Calculated properties

Calculations on MgTeSe (space group Pmn21, #31) with HSE06 with spin-orbit coupling yield a calculated VBM–CBM gap of 1.09 eV. With HSE06 hybrid DFT, we obtain for IrPS (space group Pmn21, #31) a calculated VBM–CBM gap of 2.09 eV. Calculations on SnTiAlLaO6 (space group R3, #146) with r²SCANh yield a calculated VBM–CBM gap of 2.56 eV. Calculations on InGa2Al2Sb5 (indium gallium aluminum antimonide) (space group C2, #5) with DD-RSH-CAM with spin-orbit coupling yield a calculated VBM–CBM gap of 1.18 eV.